Computed values

| compound | space group | case | functional | remark | result | measured |
|---|---|---|---|---|---|---|
| MgTiCo6C2 | P4/mmm | - | DFT-r2SCAN | doubtful: the average over energy may be far from the value at the Fermi level itself, and can even change the other way | density of states within about 0.2 eV of the Fermi level 0.434 states/eV per atom | - |
| ZrS2 | P42/nmc | - | GW (G0W0@PBE) | - | calculated smallest direct gap 1.617 eV | - |
| Ca3LaFe8 | P-4m2 | - | DFT-PBE | - | lattice constant a 4.090 Å; lattice constant c 13.51 Å | - |
| NiPt | P-6m2 | on the lattice of NiAg | DFT (LDA) | - | calculated band gap 0.00 eV | unstrained Pt0.5Ni0.5 (alloy, disordered fcc, Fm-3m): band gap = 0 eV (a metal, no gap) |
| WTi3O8 | C2/m | +0.75% biaxial strain in the (010) plane | DFT-PBE | - | volume 11.1 Å³ per atom | - |
| CoNi2TeO6 | R3 | +3% shear strain between [11-20] and [0001] | MACE-MPA-0 (machine-learned potential) | - | energy relative to the unstrained cell 1.717 meV/atom; shear stress 1.659 GPa | - |
| HfTi3O8 | P2 | - | DFT-PBE | - | static dielectric constant 68.9 | - |
| B1 AgF | - | -0.5% biaxial strain in the (110) plane | MACE-MPA-0 (machine-learned potential) | - | energy relative to the unstrained cell -0.001 meV/atom; mean in-plane stress, positive in tension 0.002 GPa | - |